Formula; System; Functional; Remark; Ground-state charge for an electron chemical potential at the VBM of monolayer MoS2 [e]; Energetically favored charge state for a Fermi energy at the bottom of the conduction band of single-layer MoS2 [e]
an S vacancy with added 2 F near the interface of amorphous SiO2 on monolayer MoS2; 1.5 Å into the monolayer MoS2 from interface 1; HISS; "one site in one model; shallow levels aren't counted; a nearby site is lower; a lower state of another sort isn't counted; the defect moves or rebonds away from this site; includes a wider rearrangement of the stack"; 2; -1
an O dangling bond (backed by three Hf) near the interface of amorphous HfO2 on monolayer MoS2; 1.5 Å into the amorphous HfO2 from interface 2; HISS; "one site in one model; shallow levels aren't counted; the defect moves or rebonds away from this site"; 1; -1